Computed values

ωB97M-V//ωB97X-D3(BJ) run on ligand redistribution SiBr4(g) + Al(CH3)2Cl(g) → SiBr3Cl(g) + Al(CH3)2Br(g) finished: Eckart tunneling factor at the highest transition state (100 °C) = 1, Eckart tunneling factor at the highest transition state (200 °C) = 1, Eckart tunneling factor at the highest transition state (300 °C) = 1, Eckart tunneling factor at the highest transition state (400 °C) = 1
ωB97M-V//ωB97X-D3(BJ) run on gas-phase reaction RuO4 + SiH(OSiH3)3 → RuO2(OSi(OSiH3)3)(OH), second reactant: a molecular model of a hydride; surface modeled: silica finished: Eckart tunneling factor at the highest transition state (100 °C) = 1.3, Eckart tunneling factor at the highest transition state (200 °C) = 1.2, Eckart tunneling factor at the highest transition state (300 °C) = 1.1, Eckart tunneling factor at the highest transition state (400 °C) = 1.1
ωB97M-V//ωB97X-D3(BJ) run on gas-phase reaction Si(CH3)3(N(CH3)2) + SiH3OH → Si(CH3)3(OSiH3) + HN(CH3)2, second reactant: a molecular model of a lone silanol, in its smallest model; surface modeled: silica finished: Eckart tunneling factor at the highest transition state (100 °C) = 1, Eckart tunneling factor at the highest transition state (200 °C) = 1, Eckart tunneling factor at the highest transition state (300 °C) = 1, Eckart tunneling factor at the highest transition state (400 °C) = 1
ωB97M-V//ωB97X-D3(BJ) run on the gas-phase oxygen transfer MoO2I2 + CO → MoOI2 + CO2 finished: Eckart tunneling factor at the highest transition state (100 °C, singlet path) = 1.2, Eckart tunneling factor at the highest transition state (200 °C, singlet path) = 1.1, Eckart tunneling factor at the highest transition state (300 °C, singlet path) = 1.1, Eckart tunneling factor at the highest transition state (400 °C, singlet path) = 1.1